Calculations on Ru8Nb4TaTi3 in P4mm, no. 99 with r²SCAN yield a lattice parameter along the a axis of 3.060 Å, a c-axis lattice parameter of 26.12 Å, a ρ_calc of 10.22 g/cm3, a ⟨dNN⟩ of 2.675 Å and a min. Ru–1NN distance of 2.614 Å. With GGA-PBE, we obtain for Al2Sn in Immm, no. 71 ((010)-plane biaxial strain: +1.6%, cell clamped out of plane) (remark: doubtful) a strain energy Es of 4.321 meV per atom.